Calculated properties

a Na adatom on Ti(0001) was studied in DFT-PBEsol (remark: the program warned about an electronic state), where its adatom–Ti bond length (shortest) at the most stable site equals 2.93 Å, its zad − z_top(clean) at the lowest-energy site equals 2.72 Å and its adatom local spin magnetic moment, magnitude, by Hirshfeld analysis at the energetically most favorable site equals 0.01 μB.